Simulation summary

WMo4S10 (Cm) by PET-OMat-S+D3(BJ) (machine-learned potential) => lowest optical phonon frequency at Γ (imaginary shown as negative) 70.29 cm-1